At the DFT-PBEsol level, Hf2CN in C2/m shows an electronic density of states near the Fermi level (within about 0.4 eV) of 0.204 states/eV per atom.